Computed values

At the BEEF-vdW level, Mg2SSe in R-3m (-3% biaxial strain in the (0001) plane) shows an energy difference ΔE with respect to the unstrained lattice of 17.40 meV per atom and an average in-plane stress (σ_xx + σ_yy)/2 (tensile > 0) of -4.984 GPa.
At the DFT-PBEsol level, M'-type yttrium tantalate (biaxially strained by +1% in the (100) plane) shows an energy difference ΔE with respect to the unstrained lattice of 2.036 meV per atom and an average in-plane stress (σ_xx + σ_yy)/2 (tensile > 0) of 2.653 GPa.
According to LAK, wurtzite magnesium telluride in P6₃mc (biaxially strained by -1.5% in the (0001) plane) has an energy difference ΔE with respect to the unstrained lattice of 3.521 meV per atom and an average in-plane stress (σ_xx + σ_yy)/2 (tensile > 0) of -1.099 GPa.
At the DFT-r2SCAN level, magnesium metasilicate post-perovskite in Cmcm (strained +3.38% in shear between [010] and [100]) shows an energy difference ΔE with respect to the unstrained lattice of 2.288 meV per atom and a tangential stress of 2.654 GPa.